First-principles data

ZrTiO4 (space group Pmn21), +1.6% biaxial strain in the (010) plane; PET-OMat-S+D3(BJ) (machine-learned potential); V/N: 19 Å^3/atom
GeSiN2O (space group Cc), +2% uniaxial strain along [010]; rVV10; effective mass of electrons: 0.41 m₀
InGaO3 (space group R32); PBEsol (remark: doubtful); direction-averaged hole mass mh (harmonic mean): 2.018 m₀
Ca2ScNbO6 (space group P4/mmm); PBEsol; V/N: 13 Å^3/atom
Li5AgO2S (space group P4/mmm), ε_[100] = -1.5%, uniaxial; MACE-MPA-0 (machine-learned potential); V/N: 14 Å^3/atom
Sr4MgCr3O10 (space group I-4m2); PBEsol; electronic density of states near the Fermi level (within about 0.4 eV): 0.330 states/eV per atom; spin polarisation in the vicinity of the Fermi level: 93.29 %
MnFeB8 (space group P2/m), ε_[001] = -2%, uniaxial; PBE; total magnetic moment per atom: 0.0 μB/atom
Ti2Si3C5 (space group P3m1); PBE; V/N: 12 Å^3/atom
Fe3CoMnNi (space group P4mm); optB88-vdW (remark: doubtful); total magnetic moment per atom: 0.9 μB/atom
ordered Ga0.5Al0.5As0.5Sb0.5 (space group R3m); PBE+D3(BJ); V/N: 26 Å^3/atom
MgCdZnS3 (space group P3m1); WC; V/N: 23 Å^3/atom
ordered Sn0.5Ge0.5 (space group P63/mmc); LDA (remark: doubtful: it relaxed to a cell whose proportions differ from the given one's by over 8%); V/N: 23 Å^3/atom
WPtSe2Te2 (space group P2/m); optB88-vdW; formation energy per atom: -0.1 eV atom⁻¹
SnBiBr (space group P3m1), at 1 GPa; TPSS; electronic density of states near the Fermi level (within about 0.2 eV): 0.415 states/eV per atom; mean Fermi velocity ⟨vF⟩: 8.253 10⁵ m/s
GeNb3C3Sn (space group Pmm2); r2SCAN; formation energy per atom: 0.3 eV atom⁻¹
ordered Sn0.5Si0.5ZrO4 (space group Cmm2); SevenNet-0+D3(BJ) (machine-learned potential) (remark: without LO-TO splitting); highest phonon wavenumber at q = 0 (without LO–TO splitting): 791 cm⁻¹